Simulation summary

Crystal & Symmetry & Case & Method & Least direct gap by G0W0 from r2SCAN [eV] & Excess of the least direct gap over the band gap by G0W0 from r2SCAN [eV] \\
\hline
Ca₃CrN₄ & P4̄2₁c, no. 114 & - & G0W0@r²SCAN & 2.35 & 0.00 \\
PtSc₆Br₁₀ & P1̄, no. 2 & start: r²SCAN & G0W0@r²SCAN & 1.61 & 0.13 \\